{"formula": "amorphous In-Ga-Zn-O (In:Ga:Zn = 1:2:1)", "case": "Ga atom (bonded to 5 O; 3.63 Å from the defect) at an O vacancy (charge 0; the missing O was bonded to 1 In and 2 Zn; nearest metals Zn at 1.6 Å, In at 1.6 Å, Zn at 1.9 Å, Ga at 3.4 Å and Ga at 3.6 Å)", "xc": "r²SCAN", "remark": "not checked against measurements; a learned potential made the glass; with the core hole its sign may differ", "initial-state Ga 1s binding-energy shift (relative to its element's mean in the defect-free film) [eV]": -0.28, "initial-state Ga 1s binding-energy shift (relative to the same atom without the defect) [eV]": 0.10}
{"formula": "gaseous LaBr", "case": "name: lanthanum monobromide", "xc": "binary-encounter-Bethe (BEB) theory on G0W0 levels//ωB97X-D3(BJ)", "remark": "not checked against measurements; a ground state's spin is unsure; spin-contaminated", "total electron-impact ionization cross section at 8 eV [Å²]": 2.04, "total electron-impact ionization cross section at 10 eV [Å²]": 3.48, "total electron-impact ionization cross section at 12 eV [Å²]": 5.20, "total electron-impact ionization cross section at 15 eV [Å²]": 7.54, "total electron-impact ionization cross section at 20 eV [Å²]": 9.96, "total electron-impact ionization cross section at 30 eV [Å²]": 12.1}
{"formula": "the reaction CH2CC* → CHCC* + H* on Si/Ti-terminated Ti5Si3(0001)", "xc": "harmonic transition-state theory on r2SCAN+rVV10//rev-vdW-DF2", "remark": "the same calculation in rev-vdW-DF2 missed its lab check on barriers; run without spin, with rev-vdW-DF2's change with spin added; the program warned about an electronic state", "log10 of the forward rate constant in s⁻¹ (200 °C)": 3.7, "log10 of the forward rate constant in s⁻¹ (300 °C)": 5.3, "log10 of the forward rate constant in s⁻¹ (400 °C)": 6.4, "log10 of the backward rate constant in s⁻¹ (300 °C, per site at unit coverages)": -6.1}
{"formula": "amorphous In-Ga-Zn-O (In:Ga:Zn = 1:3:6)", "case": "In atom (bonded to 5 O; to 6 O without the defect; 2.48 Å from the defect) at an O vacancy (charge 0; the missing O was bonded to 3 In and 1 Zn; nearest metals In at 2.0 Å, Zn at 2.4 Å, In at 2.5 Å, In at 2.5 Å and In at 3.0 Å)", "xc": "r²SCAN", "remark": "such values missed their lab check, which had only other elements; a learned potential made the glass; it may ionize in a larger cell; the sign means little, as η is near 1", "quadrupole coupling C_Q of ¹¹⁵In [MHz]": -167, "field-gradient asymmetry η": 0.96}
{"formula": "β-Si3N4(10-10) with 4.5 NH2 and 4.5 NH per nm²", "case": "band of the scissor of NH2 bonded to Hf and Si (mixed with the scissor of NH2 bonded to Si; one mode per cell) at the reacting site after the step N-H* + Hf(NMe2)4 → N-Hf(NMe2)3* + HNMe2, 1.3 nm² cell", "xc": "rev-vdW-DF2", "remark": "such values missed their lab check in r2SCAN+rVV10; the product may have lower forms", "harmonic wavenumber [cm-1]": 1531}
{"formula": "aqueous cleavage of the Si-O bond of Si(CH3)2-O in the ring Si(CH3)2O(SiH2O)3 (a cluster model of a low-k organosilicate) by water", "case": "in neat water with 3 additional explicit waters, direct route without adduct formation", "xc": "ωB97M-V/SMD//B3LYP-D4", "remark": "this method missed its lab check; the change with temperature is unreliable", "Gibbs energy barrier at 80 °C (largest rise from the reactants or any minimum reached first) [kJ/mol]": 141.7, "log10 of the Eyring rate per bond in s⁻¹ (80 °C, in pure water)": -8.1, "Gibbs energy barrier at 160 °C (largest rise from the reactants or any minimum reached first) [kJ/mol]": 157.7, "log10 of the Eyring rate per bond in s⁻¹ (160 °C, in pure water)": -6.1}
{"formula": "the reaction SiCl2CH3* → CH3* + SiCl2* on Mo/Si-terminated tetragonal MoSi2(110)", "xc": "rev-vdW-DF2", "remark": "this method missed its lab check", "activation barrier from the adsorbed reactant [eV]": 1.38}
{"formula": "zinc blende GaP", "sg": "No. 216", "case": "Hᵢ defect, overall spin moment 0 μB when the defect charge is +1, 1 μB when it is 0, metastable arrangement when it is 0", "xc": "r²SCAN", "remark": "one charge is never the lowest (negative U); such barriers missed their lab check, and real ones can be far lower", "classical capture barrier from the configuration-coordinate curves (hole capture at charge 0) [eV]": 0.84, "Marcus capture barrier (hole capture at charge 0) [eV]": 1.31}
{"formula": "zircon (ZrSiO₄)", "case": "Y_Zr–Y_Zr, charge -1, spin 1/2, about Cs symmetry, nucleus: Si with 4 O at 1.58 to 1.68 Å, 1.68 Å from the atom with the most spin", "xc": "DD-PBE0 on HSE06 geometries", "remark": "the isotropic part lacks core polarization", "isotropic ²⁹Si hyperfine coupling a [MHz]": 29.3, "axial ²⁹Si hyperfine coupling b (A∥ = a + 2b) [MHz]": -1.11}
{"formula": "W-site Sn in amorphous W₅₀Si₂₀N₃₀", "case": "mean across local environments, one per site", "xc": "r²SCAN", "remark": "a learned potential made the glass", "Bader charge of Sn [e]": 0.74, "Bader volume of Sn [Å³]": 16.5, "magnetic moment of Sn [μB]": 0, "distance from Sn to its nearest atom [Å]": 2.20}
{"formula": "Ru₂Al₃", "sg": "No. 139", "case": "randomly placed Ru atoms on Al sites, defect concentration 10% on the Al sublattice, 6.0 per 100 sites overall, FM starting configuration", "xc": "LDA on PBEsol geometries", "density of states at the Fermi level [states/(eV atom)]": 0.47}
{"formula": "SiH3(NMe2) adsorbed on bare Cu(110)", "case": "coverage 0.93 per nm², intact", "xc": "r2SCAN+rVV10", "remark": "at best metastable, as a reacted form is lower in r2SCAN+rVV10", "deformation energy of the surface [eV]": 0.14, "deformation energy of the adsorbate [eV]": 3.37, "interaction energy of the deformed adsorbate and surface [eV]": -5.22, "nonlocal dispersion term of the adsorption energy [eV]": -0.54}